Crystal; Symmetry; System; Method; Remark; E_form [eV]
NiMg11Sr; C2/m, monoclinic; neutral v_Mg defect (next to 12 Mg, 1 Ni and 1 Sr), 52 atoms per supercell, pure elements as reference; DFT (r2SCAN); -; 1.0
AuCuSi2; P2/m; neutral Au-on-Si antisite, 32-atom cell, from the pure elements; DFT (r2SCAN); -; 0.7
BaPtBiO6; P312; neutral Pt interstitial, 27-atom cell, from the pure elements; DFT-PBEsol; -; -1.3
TaSe2H; R3m, rhombohedral; neutral v_Ta defect, 28 atoms per supercell, pure elements as reference; DFT (LDA); doubtful: it includes the strain energy of another functional's geometry; 7.8
Hf3Fe8Ga; Cm; neutral Fe vacancy (site 3 of 4), 36-atom cell, from the pure elements; r²SCAN+rVV10; doubtful: it includes the strain energy of another functional's geometry; 2.9
Hf2PdAl3; P63/mmc; neutral Pd-on-Al antisite, 36-atom cell, from the pure elements; vdW-DF2; doubtful: it includes the strain energy of another functional's geometry; -0.1
AuNaO2; Cmcm, orthorhombic; neutral O_i defect, 48 atoms per supercell, pure elements as reference; MACE-MPA-0 (machine-learned potential); -; 0.9
TaNi14Ga; P4/mmm; neutral Ni vacancy (site 2 of 5), 32-atom cell, from the pure elements; r²SCAN+rVV10; -; 1.2
InPd4Ca2Sb3; P-4m2, tetragonal; neutral Sb_Ca defect, 30 atoms per supercell, pure elements as reference; r²SCAN+rVV10+SOC; doubtful: it includes the strain energy of another functional's geometry; 2.9
CuSiF6; P-1, triclinic; neutral F_i defect, 32 atoms per supercell, pure elements as reference; DFT-PBEsol; -; 1.3
Zr3Ir2RhAl3; P31m; neutral Al vacancy, 27-atom cell, from the pure elements; DFT (r2SCAN); -; 2.7
SnCa2Se4; Cmmm, orthorhombic; neutral Sn_i defect, 28 atoms per supercell, pure elements as reference; hybrid DFT (HSE06); doubtful: it includes the strain energy of another functional's geometry; 0.0
CaCu5-type Pt5Sr; -; neutral Ar_i defect, 36-atom simulation cell, Sr-rich chemical potentials; DFT (r2SCAN); -; 4.1
Ga3In4As2Sb5; P1, triclinic; neutral In_As defect (next to 4 Ga and 2 In), 28 atoms per supercell, pure elements as reference; DFT-PBEsol; -; 0.1
Fe4AlSi3; P4/mmm; neutral Fe vacancy, 32-atom cell, from the pure elements; MACE-MPA-0 (machine-learned potential); -; 1.2
Hf2Co12Si7; P-6; neutral Co vacancy (11-fold site), 42-atom cell, from the pure elements; MACE-MPA-0+D3(BJ) (machine-learned potential); -; 1.5
PdCuLaSb2; P4/nmm, tetragonal; neutral B_i defect, 40 atoms per supercell, pure elements as reference; DFT-PBEsol; -; 2.3
Al8N7P; Cm, monoclinic; neutral v_N defect (site 1 of 7), 32 atoms per supercell, pure elements as reference; DFT (LDA); doubtful: it includes the strain energy of another functional's geometry; 5.7
NaK2SbCl6; R3, rhombohedral; neutral Cl_i defect, 30 atoms per supercell, pure elements as reference; r²SCAN+D3(BJ); -; 0.3
TaIr5; Cmmm; neutral Ir vacancy (site 2 of 3), 36-atom cell, Ta-rich; PET-MAD-S 1.6 (machine-learned potential); -; 1.7
InAg2Au3; Pmmn, orthorhombic; neutral In_Ag defect, 24 atoms per supercell, pure elements as reference; hybrid DFT (HSE06); doubtful: it includes the strain energy of another functional's geometry; 0.1
Sn2CuAu; P1, triclinic; neutral Sn_i defect, 24 atoms per supercell, pure elements as reference; hybrid DFT (HSE06); doubtful: it includes the strain energy of another functional's geometry; 1.3
Ga3Sc7N2; Cmmm, orthorhombic; neutral v_Sc defect (site 1 of 4), 24 atoms per supercell, pure elements as reference; DFT-PBEsol; -; 2.8
TaZr2Se6; -; neutral Ta_Zr defect in a sheet, 36 atoms per supercell, pure elements as reference; SevenNet-0 (machine-learned potential); -; 1.7
MoSSe; Pmma, orthorhombic; neutral v_S defect, 24 atoms per supercell, pure elements as reference; HSE06+D3(BJ); doubtful: it includes the strain energy of another functional's geometry; 3.9
ZnPd6Nb; P4/mmm, tetragonal; neutral v_Zn defect, 32 atoms per supercell, pure elements as reference; DFT-PBEsol; -; 2.8
Tl2ScLiF6; Fm-3m, cubic; neutral v_Tl defect, 40 atoms per supercell, pure elements as reference; hybrid DFT (HSE06); doubtful: it includes the strain energy of another functional's geometry; 3.5
Zn2Ag5Ca2; P4/mmm, tetragonal; neutral v_Ag defect (next to 2 Zn), 36 atoms per supercell, pure elements as reference; N12; doubtful: it includes the strain energy of another functional's geometry; 0.7
TiZr4HfSc2; P4/mmm, tetragonal; neutral v_Zr defect, 32 atoms per supercell, pure elements as reference; DFT (r2SCAN); -; 2.0
ZrHf4S2Se8; P3m1, trigonal; neutral v_Se defect (site 5 of 8), 45 atoms per supercell, pure elements as reference; r²SCAN+D3(BJ); -; 3.6
Cs3OsO4; I4/mmm; neutral Cs vacancy (8-fold site), 32-atom cell, from the pure elements; WC; doubtful: it includes the strain energy of another functional's geometry; 2.3
AlPd6Y; P4/mmm, tetragonal; neutral H_i defect, 32 atoms per supercell, pure elements as reference; hybrid DFT (HSE06); doubtful: it includes the strain energy of another functional's geometry; -0.6